With RPBE, we obtain for FeCo6Al5(010) in Cmmm (remark: on (010), next to Al and Co) a RPBE activation energy for N2* dissociation of 2.42 eV, a RPBE activation energy for N2 dissociation from the gas phase of 2.07 eV, a RPBE dissociative adsorption energy of N2 (adjacent fragments) of 0.40 eV and a N2 dissociation TS energy (RPBE) of 2.075 eV.
With RPBE, we obtain for ZrNbRh6(0001) in P63/mmc (remark: on the ZrRh3 side of (0001), next to Rh and Zr) a RPBE activation energy for N2* dissociation of 1.81 eV, a RPBE activation energy for N2 dissociation from the gas phase of 1.47 eV, a RPBE dissociative adsorption energy of N2 (adjacent fragments) of 0.97 eV and a N2 dissociation TS energy (RPBE) of 1.473 eV.
With RPBE, we obtain for the (11-21) surface of TaGe2 in P6222 (remark: on (11−21), next to Ge and Ta) a RPBE activation energy for N2* dissociation of 1.75 eV, a RPBE activation energy for N2 dissociation from the gas phase of 1.07 eV, a RPBE dissociative adsorption energy of N2 (adjacent fragments) of -0.84 eV and a N2 dissociation TS energy (RPBE) of 1.072 eV.
With RPBE, we obtain for Ho2Ni2Al(001) in Immm (remark: on (001), next to Ho and Ni) a RPBE activation energy for N2* dissociation of 0.83 eV, a RPBE activation energy for N2 dissociation from the gas phase of 0.55 eV and a N2 dissociation TS energy (RPBE) of 0.55 eV.
With RPBE, we obtain for Hf3FeN(130) in Cmcm (remark: on (130), next to Fe and Hf) a RPBE activation energy for N2* dissociation of 0.76 eV.
Calculations on ScPdP(210) in Pnma with RPBE (remark: on (210), next to P and Sc) yield a RPBE activation energy for N2* dissociation of 2.80 eV, a RPBE activation energy for N2 dissociation from the gas phase of 2.58 eV and a N2 dissociation TS energy (RPBE) of 2.581 eV.
Calculations on the (001) surface of GdCo2Ni2B in Cmm2 with RPBE (remark: on the GdNi2 side of (001), next to Gd and Ni) yield a RPBE activation energy for N2* dissociation of 2.01 eV, a RPBE activation energy for N2 dissociation from the gas phase of 1.45 eV and a N2 dissociation TS energy (RPBE) of 1.448 eV.
Calculations on Sc3V2Si3(10-10) in P63/mcm with RPBE (remark: on the Sc side of (10−10), next to Sc and V) yield a RPBE activation energy for N2* dissociation of 0.67 eV and a RPBE dissociative adsorption energy of N2 (adjacent fragments) of -4.40 eV.